{"compound": "Sn in the Σ11 (332) symmetric grain boundary with a [1-10] tilt axis in bcc Mo", "system": "GB solute coverage = 1.07 atoms nm⁻²", "method": "r²SCAN", "remark": "this method missed its lab check", "strongest-binding-site segregation energy, relative to the most stable site in bulk Mo (negative if bound) [eV]": -0.74}